Calculated properties

| formula | space group | case | theory | remark | oxygen-17 hyperfine interaction tensor eigenvalue closest to zero [MHz] | principal component of A(¹⁷O) with the second-largest magnitude [MHz] | ¹⁷O HFC principal value A_ii (greatest in magnitude) [MHz] | core-polarization contribution to the ¹⁷O isotropic hyperfine coupling constant [MHz] |
|---|---|---|---|---|---|---|---|---|
| HfO₂ (hafnium oxide) | Pca2₁ | carbon dopant on an oxygen site next to a magnesium dopant on a hafnium site (C(O)–Mg(Hf)), charge +1, spin 1/2, on the O site with 3 Hf at a mean 2.10 Å, about C1 symmetry, nucleus: O with 1 C at 1.39 Å, 1 Mg at 2.13 Å and 2 Hf at 2.29 to 2.64 Å, 1.39 Å from the atom with the most spin | hybrid DFT (HSE06) | the electron may be partly the host's own | 0.64 | 2.05 | -59.4 | 15.3 |
| θ-Al2O3 | C2/m | Hf on Al's site next to Mg on Al's site, charge -1, spin 1/2, on the Al site with 6 O at a mean 1.93 Å and the Al site with 6 O at a mean 1.93 Å, about C1 symmetry, nucleus: O with 3 Al at 1.78 to 1.83 Å, 3.18 Å from the atom with the most spin | hybrid DFT (HSE06) | - | -90.7 | -91.8 | -119 | 5.65 |
| cubic Y2O3 | Ia-3 | Co on Y's site, charge -2, spin 1, on the Y site with 6 O at a mean 2.28 Å, about C1 symmetry, nucleus: O with 3 Y at 2.16 to 2.23 Å, 2.86 Å from the atom with the most spin | hybrid DFT (HSE06) | - | -2.04 | -2.15 | -6.82 | 0.95 |
| beta-gallium oxide | - | carbon dopant on an oxygen site next to an iron dopant on a gallium site (C(O)–Fe(Ga)), charge +3, spin 2, on the Ga site with 6 O at a mean 2.00 Å and the O site with 3 Ga at a mean 1.87 Å, about Cs symmetry, nucleus: O with 3 Ga at 1.93 to 2.03 Å and 1 Fe at 1.97 Å, 1.97 Å from the atom with the most spin, mean of 2 alike | hybrid DFT (HSE06) | - | -5.83 | -7.38 | -11.3 | 1.97 |